{"compound": "SrCu2(TeO3)2Cl2", "space_group": "No. 4", "method": "r2SCAN meta-GGA", "mean phonon frequency (Sr) [cm-1]": 116, "mean phonon frequency (Cu) [cm-1]": 198, "mean phonon frequency (Te) [cm-1]": 180, "mean phonon frequency (Cl) [cm-1]": 144, "mean phonon frequency (O) [cm-1]": 431}
{"compound": "Ba2BiScO6", "space_group": "Fm-3m", "method": "r2SCAN meta-GGA", "mean phonon frequency (Ba) [cm-1]": 99, "mean phonon frequency (Bi) [cm-1]": 171, "mean phonon frequency (Sc) [cm-1]": 279, "mean phonon frequency (O) [cm-1]": 353}
{"compound": "Li2PdH2", "space_group": "I4/mmm", "method": "r2SCAN meta-GGA", "mean phonon frequency (Li) [cm-1]": 319, "mean phonon frequency (Pd) [cm-1]": 116, "mean phonon frequency (H) [cm-1]": 958}
{"compound": "Sr2PtInO6", "space_group": "No. 14", "method": "r2SCAN meta-GGA", "mean phonon frequency [cm-1]": 292, "Debye temperature of the mean phonon frequency [K]": 561, "widest phonon gap [cm-1]": 72, "zero point energy [meV/atom]": 54.4, "isochoric specific heat at 298 K [J/(g K)]": 0.354}
{"compound": "GdPS", "space_group": "Pnma", "method": "r2SCAN meta-GGA", "mean phonon frequency (Gd) [cm-1]": 112, "mean phonon frequency (P) [cm-1]": 268, "mean phonon frequency (S) [cm-1]": 248}
{"compound": "LaRu2Si2", "space_group": "No. 139", "method": "r2SCAN meta-GGA", "mean phonon frequency (La) [cm-1]": 104, "mean phonon frequency (Ru) [cm-1]": 189, "mean phonon frequency (Si) [cm-1]": 330}
{"compound": "Y3FeO6", "space_group": "No. 36", "method": "r²SCAN+U", "mean phonon frequency (Y) [cm-1]": 192, "mean phonon frequency (Fe) [cm-1]": 277, "mean phonon frequency (O) [cm-1]": 414}
{"compound": "cesium enneachlorodithallate(III)", "space_group": "No. 167", "method": "r²SCAN+rVV10", "mean phonon frequency (Cs) [cm-1]": 52, "mean phonon frequency (Tl) [cm-1]": 84, "mean phonon frequency (Cl) [cm-1]": 146}
{"compound": "Ca3YAs3", "space_group": "No. 198", "method": "r2SCAN meta-GGA", "mean phonon frequency (Ca) [cm-1]": 175, "mean phonon frequency (Y) [cm-1]": 129, "mean phonon frequency (As) [cm-1]": 139}
{"compound": "MnCr(PO4)2", "space_group": "No. 11", "method": "r²SCAN+U", "mean phonon frequency (Mn) [cm-1]": 270, "mean phonon frequency (Cr) [cm-1]": 302, "mean phonon frequency (P) [cm-1]": 634, "mean phonon frequency (O) [cm-1]": 529}
{"compound": "CuBeGaSe3", "space_group": "Cm", "method": "r2SCAN meta-GGA", "mean phonon frequency (Cu) [cm-1]": 125, "mean phonon frequency (Be) [cm-1]": 441, "mean phonon frequency (Ga) [cm-1]": 178, "mean phonon frequency (Se) [cm-1]": 166}
{"compound": "RuSb", "space_group": "Pnma", "method": "r2SCAN meta-GGA", "mean phonon frequency (Ru) [cm-1]": 154, "mean phonon frequency (Sb) [cm-1]": 149}